a single Nb atom adsorbed on Cu(110) was studied in transition-state theory on PBEsol with r²SCAN+rVV10's prefactor (remark: the same calculation in r2SCAN+rVV10 missed its lab check on barriers; the adatom is metastable, as it's lower once it enters or rearranges the surface; functionals disagree on its spin), where its Γ_hop per path in the second easiest direction at 25 °C equals 5e-23 s⁻¹, its Γ_hop per path in the second easiest direction at 100 °C equals 5.1e-16 s⁻¹, its Γ_hop per path in the second easiest direction at 250 °C equals 5e-08 s⁻¹ and its Γ_hop per path in the second easiest direction at 400 °C equals 0.0013 s⁻¹.
Within transition-state theory on PBEsol, a single Mn atom adsorbed on W(211) (remark: the same calculation in r2SCAN+rVV10 missed its lab check on barriers; the search for paths was incomplete; a saddle lies slightly off the traced path) is found to have a Γ_hop per path in the second easiest direction at 25 °C of 1e-14 s⁻¹, a Γ_hop per path in the second easiest direction at 100 °C of 2.3e-09 s⁻¹, a Γ_hop per path in the second easiest direction at 250 °C of 0.0029 s⁻¹ and a Γ_hop per path in the second easiest direction at 400 °C of 6.9 s⁻¹.